[r2SCAN+rVV10] Im-3m Na(110)/Cmcm ScGe(010): work of separation = 0.696 J/m², shortest distance across = 3.07 Å, contact potential = 0.201 eV
[r2SCAN+rVV10] Fd-3m Bi2Ru2O7(110)/Fm-3m Au(110): work of separation = 1.21 J/m², shortest distance across = 2.22 Å, contact potential = -1.12 eV
[r2SCAN+rVV10] I-42d ZnGeAs2(101) on F-43m TiPtGe(110): work of separation = 1.96 J/m², shortest distance across = 2.43 Å, interface dipole = 0.422 eV
[r2SCAN+rVV10] P21/c La2SiO5(010) on P42/mnm SnO2(100): work of separation = 0.752 J/m², shortest distance across = 2.06 Å, interface dipole = -1.02 eV
[r2SCAN+rVV10] P63mc PbI2(0001) [4H polytype] on P6322 BaAl2O4(0001): work of separation = 0.278 J/m², shortest distance across = 3.17 Å, interface dipole = -0.443 eV
[r2SCAN+rVV10] P-3m1 BaMg2P2(0001) on P-3m1 AgScSe2(10-10): work of separation = 0.858 J/m², shortest distance across = 2.45 Å
[r2SCAN+rVV10] Fm-3m NdSb(100) on P4/mcc TaTe4(110): work of separation = 0.523 J/m², shortest distance across = 2.93 Å, contact potential = 0.0298 eV
[r2SCAN+rVV10] C2/m TaAs2(20-1) on P-6m2 InSe(0001), fit 2 (remark: this method failed a lab check: work of separation): work of separation = 0.296 J/m²